Calculated properties

When O⁻ production by DEA to gas-phase MoO2F with MoOF as the neutral fragment is calculated with B2GP-PLYP-D3(BJ)//ωB97X-D3(BJ) (remark: not checked against measurements), the 0 K thermochemical limit for the reaction is 5.10 eV.
We ran r2SCAN-D4//ωB97X-D3(BJ) on dissociative electron ionisation of an isolated RuFCl3 molecule giving neutral RuFCl2, Cl⁺ and 2 outgoing electrons (remark: not checked against measurements; a ground state's spin is unsure) and found that its 0 K thermochemical limit for the reaction is 15.49 eV.
We ran PBE0-D3(BJ)//ωB97X-D3(BJ) on the gas-phase dissociative ionization e⁻ + GeCl3(OMe) → GeCl2(OMe) + Cl⁺ + 2 e⁻ (remark: not checked against measurements) and found that its 0 K thermochemical limit for the reaction is 16.78 eV.
When the gas-phase dissociative electron attachment e⁻ + 1,4-C6H4(NH2)2 → C6H6N⁻ (SMILES Nc1cc[c]cc1) + NH2 (parent molecule: 1,4-diaminobenzene) is calculated with B2GP-PLYP-D3(BJ)//ωB97X-D3(BJ) (remark: not checked against measurements), the 0 K thermochemical limit for the reaction is 3.41 eV.
We ran B2GP-PLYP-D3(BJ)//ωB97X-D3(BJ) on Cl atom elimination from GaClI upon gas-phase electron capture to leave the GaI⁻ anion (remark: not checked against measurements) and found that its 0 K thermochemical limit for the reaction is 1.72 eV.
When the gas-phase dissociative ionization e⁻ + ZnCl2(SMe2) → ZnCl(SMe2)⁺ + Cl + 2 e⁻ is calculated with PBE0-D3(BJ)//ωB97X-D3(BJ) (remark: not checked against measurements), the 0 K thermochemical limit for the reaction is 10.50 eV.
We ran B2GP-PLYP-D3(BJ)//ωB97X-D3(BJ) on the gas-phase dissociative ionization e⁻ + ZnMe2(NH3) → ZnMe(NH3)⁺ + CH3 + 2 e⁻ (remark: not checked against measurements) and found that its 0 K thermochemical limit for the reaction is 8.03 eV.
We ran r2SCAN-D4//ωB97X-D3(BJ) on the gas-phase dissociative ionization e⁻ + Ta(NtBu)(NH2)2 → Ta(NtBu)(NH2) + NH2⁺ + 2 e⁻ (remark: not checked against measurements) and found that its 0 K thermochemical limit for the reaction is 15.63 eV.
When the gas-phase dissociative ionization e⁻ + ZnMe(CH2tBu) → ZnMe + CH2tBu⁺ (rearranged) + 2 e⁻ is calculated with ωB97M-V//ωB97X-D3(BJ) (remark: not checked against measurements), the 0 K thermochemical limit for the reaction is 9.40 eV.
When F atom elimination from GeF2Cl upon gas-phase electron capture to leave the GeFCl⁻ anion is calculated with B2GP-PLYP-D3(BJ)//ωB97X-D3(BJ) (remark: not checked against measurements), the 0 K thermochemical limit for the reaction is 1.94 eV.
We ran B2GP-PLYP-D3(BJ)//ωB97X-D3(BJ) on the gas-phase dissociative electron attachment e⁻ + AlMe2(iBu) → AlMe2⁻ + iBu (remark: not checked against measurements) and found that its 0 K thermochemical limit for the reaction is 2.50 eV.
We ran PBE0-D3(BJ)//ωB97X-D3(BJ) on the gas-phase DEA reaction e⁻ + AuF → Au + F⁻ (remark: not checked against measurements) and found that its 0 K thermochemical limit for the reaction is -0.33 eV.
We ran ωB97M-V//ωB97X-D3(BJ) on the gas-phase ion-pair formation e⁻ + Mg(iPr)Cl → Mg(iPr)⁺ + Cl⁻ + e⁻ (remark: not checked against measurements) and found that its 0 K thermochemical limit for the reaction is 7.57 eV.
We ran ωB97M-V//ωB97X-D3(BJ) on the gas-phase ion-pair formation e⁻ + InF2Cl → InF2⁺ + Cl⁻ + e⁻ (remark: not checked against measurements) and found that its 0 K thermochemical limit for the reaction is 9.02 eV.
When Cl⁻ formation from gaseous HfFCl2 by electron-induced ion-pair dissociation, leaving HfFCl⁺ is calculated with ωB97M-V//ωB97X-D3(BJ) (remark: not checked against measurements), the 0 K thermochemical limit for the reaction is 9.16 eV.
We ran r2SCAN-D4//ωB97X-D3(BJ) on the gas-phase dissociative electron attachment e⁻ + TMDSO → (CH3)2SiHOSi(CH3)2⁻ + H (parent molecule: 1,1,3,3-tetramethyldisiloxane) (remark: not checked against measurements) and found that its 0 K thermochemical limit for the reaction is 2.91 eV.
We ran CCSD(T)//ωB97X-D3(BJ) on the gas-phase ion-pair formation e⁻ + TeMeBr → TeBr⁻ + CH3⁺ + e⁻ (remark: not checked against measurements) and found that its 0 K thermochemical limit for the reaction is 9.63 eV.
When O⁻ production by DEA to gas-phase ReO2Cl2 with ReOCl2 as the neutral fragment is calculated with ωB97M-V//ωB97X-D3(BJ) (remark: not checked against measurements), the 0 K thermochemical limit for the reaction is 3.96 eV.
When the electron-induced dipolar dissociation of gaseous As(NH2)3 into As(NH2)2⁺ and NH2⁻ is calculated with r2SCAN-D4//ωB97X-D3(BJ) (remark: not checked against measurements), the 0 K thermochemical limit for the reaction is 8.65 eV.
When the gas-phase dissociative ionization e⁻ + Sn(vinyl)2 → Sn(vinyl)⁺ + C2H3 + 2 e⁻ is calculated with r2SCAN-D4//ωB97X-D3(BJ) (remark: not checked against measurements), the 0 K thermochemical limit for the reaction is 9.40 eV.
When the gas-phase dissociative electron attachment e⁻ + ZrBr2 → ZrBr⁻ + Br is calculated with CCSD(T)//ωB97X-D3(BJ) (remark: not checked against measurements), the 0 K thermochemical limit for the reaction is 3.43 eV.
When the gas-phase dissociative ionization e⁻ + CuH(hfac) → Cu(hfac) + H⁺ + 2 e⁻ (hfac: hexafluoroacetylacetonato) is calculated with B2GP-PLYP-D3(BJ)//ωB97X-D3(BJ) (remark: not checked against measurements), the 0 K thermochemical limit for the reaction is 14.62 eV.
When the gas-phase dissociative electron attachment e⁻ + GaMe(OMe) → GaMe + OCH3⁻ is calculated with r2SCAN-D4//ωB97X-D3(BJ) (remark: not checked against measurements), the 0 K thermochemical limit for the reaction is 0.97 eV.
When the gas-phase dissociative electron attachment e⁻ + Si(NC4H8) → Si + NC4H8⁻ (ligand: pyrrolidino) is calculated with ωB97M-V//ωB97X-D3(BJ) (remark: not checked against measurements), the 0 K thermochemical limit for the reaction is 3.38 eV.
When F atom elimination from SnFBr3 upon gas-phase electron capture to leave the SnBr3⁻ anion is calculated with ωB97M-V//ωB97X-D3(BJ) (remark: not checked against measurements), the 0 K thermochemical limit for the reaction is 0.52 eV.
We ran CCSD(T)//ωB97X-D3(BJ) on Cl⁻ formation from gaseous Si(GeH3)Cl3 by electron-induced ion-pair dissociation, leaving Si(GeH3)Cl2⁺ (remark: not checked against measurements) and found that its 0 K thermochemical limit for the reaction is 8.30 eV.
When neutral loss of CO on electron ionization of gaseous IrF(CO)3 (products: IrF(CO)2⁺ + CO + 2 e⁻) is calculated with PBE0-D3(BJ)//ωB97X-D3(BJ) (remark: not checked against measurements), the 0 K thermochemical limit for the reaction is 11.09 eV.
When the gas-phase ion-pair formation e⁻ + Co(allyl)(CO)3 → Co(CO)3⁺ + allyl⁻ + e⁻ is calculated with PBE0-D3(BJ)//ωB97X-D3(BJ) (remark: not checked against measurements; the double hybrid and the other functionals disagree), the 0 K thermochemical limit for the reaction is 8.87 eV.
We ran PBE0-D3(BJ)//ωB97X-D3(BJ) on the gas-phase ion-pair formation e⁻ + RuH(CO)3 → RuH(CO)2⁻ + CO⁺ + e⁻ (remark: not checked against measurements) and found that its 0 K thermochemical limit for the reaction is 14.03 eV.
When the gas-phase dissociative ionization e⁻ + Ru(allyl)(CO) → Ru(allyl)⁺ + CO + 2 e⁻ is calculated with B2GP-PLYP-D3(BJ)//ωB97X-D3(BJ) (remark: not checked against measurements), the 0 K thermochemical limit for the reaction is 8.94 eV.
When the gas-phase dissociative ionization e⁻ + SiH2(NEt2) → SiH(NEt2)⁺ + H + 2 e⁻ is calculated with r2SCAN-D4//ωB97X-D3(BJ) (remark: not checked against measurements), the 0 K thermochemical limit for the reaction is 9.88 eV.
We ran PBE0-D3(BJ)//ωB97X-D3(BJ) on the gas-phase ion-pair formation e⁻ + ZnEt(tBu) → ZnEt⁻ + tBu⁺ + e⁻ (remark: not checked against measurements) and found that its 0 K thermochemical limit for the reaction is 8.34 eV.